AuNb2 (P4/nmm, no. 129) | AM05 | average DOS within approximately ±0.4 eV of the Fermi level: 0.829 states/eV per atom
Y5S6 (C2/m, no. 12) | HSE06 | average DOS within approximately ±0.4 eV of the Fermi level: 0.304 states/eV per atom
NbSn4S8Se2 (P-3m1), Sb substituting for Sn (next to 3 S and 3 Se), 1 in 16 | HSE06+D3(BJ) | average DOS within approximately ±0.4 eV of the Fermi level: 0.173 states/eV per atom
AlCu2Ni (I4/mmm, no. 139), Ge replacing Al (Ge(Al)), 11.1% Ge substitution | OFR2 | average DOS within approximately ±0.4 eV of the Fermi level: 0.435 states/eV per atom